crystal  case  theory  remark  0 K thermochemical threshold energy [eV]
e + TiOCl → O + TiCl+ + 2e (dissociative ionization, gas phase)  -  ωB97M-V//ωB97X-D3(BJ)  not checked against measurements; unsure, as CCSD(T) disagrees  13.79
the gas-phase ion-pair formation e⁻ + As(NMe2) → As⁻ + NMe2⁺ + e⁻  -  r2SCAN-D4//ωB97X-D3(BJ)  not checked against measurements; a ground state's spin is unsure; the ion is taken intact, though it has a lower isomer  9.91
dissociative electron attachment to gas-phase C₂F₅COF producing CF₂CFO⁻ and CF₃  parent molecule: pentafluoropropionyl fluoride  r2SCAN-D4//ωB97X-D3(BJ)  not checked against measurements  1.28
gas-phase dissociative electron attachment e⁻ + NEt → CH3CHN + H⁻  parent molecule: ethylnitrene  CCSD(T)//ωB97X-D3(BJ)  not checked against measurements  0.53
gas-phase dissociative ionization e⁻ + SnMe2Br → SnMeBr + CH3⁺ + 2 e⁻  -  B2GP-PLYP-D3(BJ)//ωB97X-D3(BJ)  not checked against measurements  11.06
OH⁺ + AsO₂ + 2e⁻ fragmentation channel of gas-phase AsO₂(OH) under electron impact  -  PBE0-D3(BJ)//ωB97X-D3(BJ)  not checked against measurements  16.02
polar dissociation of an isolated CHClBr molecule to CClBr⁺ and H⁻ by electron impact  -  r2SCAN-D4//ωB97X-D3(BJ)  not checked against measurements  11.84
e + TiHF → H + TiF+ + 2e (dissociative ionization, gas phase)  -  B2GP-PLYP-D3(BJ)//ωB97X-D3(BJ)  not checked against measurements  9.64
the gas-phase dissociative ionization e⁻ + SnMe2(OMe)2 → SnMe2(OMe) + OCH3⁺ (rearranged) + 2 e⁻  -  r2SCAN-D4//ωB97X-D3(BJ)  not checked against measurements  10.62
gas-phase ion-pair formation e⁻ + Si(O)Me → SiMe⁺ + O⁻ + e⁻  -  CCSD(T)//ωB97X-D3(BJ)  not checked against measurements  11.69
the gas-phase ion-pair formation e⁻ + WF5Cl → WF4Cl⁺ + F⁻ + e⁻  -  CCSD(T)//ωB97X-D3(BJ)  not checked against measurements; some of this molecule's thresholds have a large triples correction  10.19
process GeN(g) + e⁻ → Ge⁺(g) + N(g) + 2e⁻  parent molecule: germanium mononitride  ωB97M-V//ωB97X-D3(BJ)  not checked against measurements  11.12
gas-phase dissociative ionization e⁻ + ZrCp → Zr⁺ + Cp + 2 e⁻  -  r2SCAN-D4//ωB97X-D3(BJ)  not checked against measurements; a ground state's spin is unsure; an atom's spin-orbit lowering may be too small  10.65
gas-phase dissociative ionization e⁻ + RuMeF3 → RuMeF2 + F⁺ + 2 e⁻  -  ωB97M-V//ωB97X-D3(BJ)  not checked against measurements; a ground state's spin is unsure  20.67
gas-phase dissociative electron attachment e⁻ + Hacac → acac⁻ + H  parent molecule: acetylacetone (enol), acac: the neutral radical of the acetylacetonato ligand  B2GP-PLYP-D3(BJ)//ωB97X-D3(BJ)  not checked against measurements  1.24
gas-phase dissociative electron attachment e⁻ + BMeI → BI⁻ + CH3  -  B2GP-PLYP-D3(BJ)//ωB97X-D3(BJ)  not checked against measurements  2.47
gas-phase dissociative ionization e⁻ + GeMe3I → GeMe2I⁺ + CH3 + 2 e⁻  -  B2GP-PLYP-D3(BJ)//ωB97X-D3(BJ)  not checked against measurements  10.01
gas-phase EI fragmentation pathway GeF(NH₂)₂ + e⁻ → [GeF(NH₂)]⁺ + NH₂ + 2e⁻  -  ωB97M-V//ωB97X-D3(BJ)  not checked against measurements  10.92
the gas-phase dissociative electron attachment e⁻ + Ga(NCO)2 → Ga(NCO) + NCO⁻  -  r2SCAN-D4//ωB97X-D3(BJ)  not checked against measurements  -1.18
gas-phase ion-pair formation e⁻ + PhNHMe → C7H8N⁺ (SMILES C[N]c1ccccc1) + H⁻ + e⁻  parent molecule: N-methylaniline  B2GP-PLYP-D3(BJ)//ωB97X-D3(BJ)  not checked against measurements  10.77
NH₂⁺ + TaO(NH₂) + 2e⁻ fragmentation channel of gas-phase TaO(NH₂)₂ under electron impact  -  CCSD(T)//ωB97X-D3(BJ)  not checked against measurements  15.63
gas-phase dissociative electron attachment e⁻ + GaCl2(NEtMe) → GaCl2⁻ + NEtMe  -  r2SCAN-D4//ωB97X-D3(BJ)  not checked against measurements  -0.07
gas-phase dissociative ionization e⁻ + SiF3(OMe) → SiF3⁺ + OCH3 + 2 e⁻  -  CCSD(T)//ωB97X-D3(BJ)  not checked against measurements  14.56
e + SiF₃(OAc) → F + SiF₂(OAc)+ + 2e (dissociative ionization, gas phase)  -  B2GP-PLYP-D3(BJ)//ωB97X-D3(BJ)  not checked against measurements  13.41
the gas-phase dissociative ionization e⁻ + MoO2Cl(OMe) → MoOCl(OMe)⁺ + O + 2 e⁻  -  r2SCAN-D4//ωB97X-D3(BJ)  not checked against measurements  14.60
gas-phase dissociative electron attachment e⁻ + SiMe2(SiH3) → SiMe2 + SiH3⁻  -  CCSD(T)//ωB97X-D3(BJ)  not checked against measurements  0.86
gas-phase electron-impact dissociative ionization TiHCl₃ + e⁻ → Cl⁺ + TiHCl₂ + 2e⁻  -  ωB97M-V//ωB97X-D3(BJ)  not checked against measurements  16.98
the gas-phase ion-pair formation e⁻ + IrHCl3 → IrHCl2⁺ + Cl⁻ + e⁻  -  B2GP-PLYP-D3(BJ)//ωB97X-D3(BJ)  not checked against measurements  8.55
the gas-phase ion-pair formation e⁻ + ZrCl(NMe2) → ZrCl⁺ + NMe2⁻ + e⁻  -  PBE0-D3(BJ)//ωB97X-D3(BJ)  not checked against measurements; a ground state's spin is unsure  10.13
the gas-phase ion-pair formation e⁻ + Rh(acac)2 → Rh(acac)⁺ + acac⁻ + e⁻  acac: acetylacetonato  r2SCAN-D4//ωB97X-D3(BJ)  not checked against measurements  8.25
the gas-phase dissociative electron attachment e⁻ + GeCl2Br → GeCl2⁻ + Br  -  ωB97M-V//ωB97X-D3(BJ)  not checked against measurements  -0.16
gas-phase ion-pair formation e⁻ + SiCl2(NMe2)2 → SiCl2(NMe2)⁺ + NMe2⁻ + e⁻  -  ωB97M-V//ωB97X-D3(BJ)  not checked against measurements  10.33